DFT results

According to HSE06, Pb3As4 in P-43m (remark: doubtful: it includes the strain energy of another functional's geometry) has a formation energy of 0.19 eV per atom. According to r2SCAN, GaNi3La2 in P-6m2, No. 187 has a resistivity at 300 K of 54.7 μΩ cm. At the DD-PBE0 level, Mg2HfO4 in Fd-3m (at 12 GPa) shows a calculated band gap of 7.46 eV. According to r2SCAN+rVV10, AlTiO3 in R-3, No. 148 has a density of states within about 0.2 eV of the Fermi level of 0.386 states/eV per atom, a spin polarisation near the Fermi level of 100 % and a largest spin moment on one atom of 0.726 μB. According to SCAN+rVV10, RuZr3 in Immm, No. 71 has a density of states within about 0.2 eV of the Fermi level of 0.925 states/eV per atom and a mean Fermi velocity of 3.471 10⁵ m/s. According to HSE06, BAlAs2 in Pmm2, No. 25 ((001) plane strained biaxially by +3%) has a longest distance from As to its first shell of neighbours of 2.455 Å and a strain normal to the (001) plane of -2.317 %. According to PBEsol, Zn4HgSSe4 in R3m, No. 160 ((10-10) plane strained biaxially by -0.5%) has a lowest optical phonon at the zone centre (negative if imaginary) of 21.23 cm⁻¹. According to HSE06, Pb6CdSe7 in I4/mmm (remark: without LO-TO splitting) has a highest zone-center phonon frequency of 183 cm⁻¹. According to HSE06, Sn4CuPd2 in R-3m, No. 166 (remark: without LO-TO splitting) has a highest zone-center phonon frequency of 210 cm⁻¹. According to vdW-DF3-opt2, ZnAgMg in P-6m2, No. 187 has a density of states within about 0.2 eV of the Fermi level of 0.275 states/eV per atom and a mean Fermi velocity of 10.69 10⁵ m/s. According to r2SCAN, Sn2TiBa3O9 in P-3m1, No. 164 (remark: without LO-TO splitting) has a highest zone-center phonon frequency of 749 cm⁻¹. At the r2SCAN+D3(BJ) level, AuF2 in Cmce, No. 64 ([001] axis strained uniaxially by -2%) shows a longest distance from F to its first shell of neighbours of 2.088 Å and a mean transverse strain of 0.796 %. At the r2SCAN level, Al3GaS4Te2 in Cm shows a volume of 25.9 Å³ per atom. At the PBEsol level, Ni10PtFe in C2/m, No. 12 ([010] axis strained uniaxially by -2.4%) shows a volume of 10.9 Å³ per atom. According to r2SCAN, Al2Y in P6/mmm, No. 191 ((0001) plane strained biaxially by +1%) has a lattice constant a of 4.560 Å, a lattice constant c of 3.535 Å, a density of 3.727 g/cm³, a mean distance to the nearest neighbour of 2.812 Å, a shortest distance from Y to its first shell of neighbours of 3.171 Å and a longest distance from Y to its first shell of neighbours of 3.535 Å. Experimentally, unstrained Al2Y (Fd-3m) has a density of 3.933 g/cm³ (X-ray density). According to r2SCAN+SOC, VTaB4 in P6/mmm, No. 191 has a volume of 8.4 Å³ per atom. At the PET-OMat-S (machine-learned potential) level, In2Ga2N3Sb in Pm shows a formation energy of 0.03 eV per atom. According to vdW-DF-C09, double perovskite TaAlSr2O6 has a volume of 11.8 Å³ per atom. According to HSE06, RuNiP in P-62m has a density of states within about 0.2 eV of the Fermi level of 0.561 states/eV per atom. According to PBEsol, ScAgSe2 in C2/m (remark: doubtful) has a static dielectric constant of 19.5. At the TPSS level, HfTi2S6 in P-31m (-1% biaxial strain in the (0001) plane) shows a calculated band gap of 0.24 eV. According to r2SCAN, GaCa2Sr in P4mm, No. 99 has a volume of 35.9 Å³ per atom. According to HSE06, GaMnInF6 in P312, No. 149 ((0001) plane strained biaxially by +3%) has a lattice constant a of 5.626 Å, a density of 3.719 g/cm³ and a longest distance from F to its first shell of neighbours of 2.164 Å. At the r2SCAN+D3(BJ)+SOC level, CuPtW in P4/nmm, No. 129 ((110) plane strained biaxially by +1%) shows a volume of 14.1 Å³ per atom.